{"formula": "hexagonal lanthanum oxide", "case": "carbon at the lanthanum position, q = +1 e, at a 4-fold, a 4-fold and a 4-fold O site, C1 symmetry", "xc": "RPBE at r2SCAN's lattice", "remark": "the structure may be metastable in r2SCAN", "average C–O bond length over 3 bonds to the defect C [Å]": 1.312}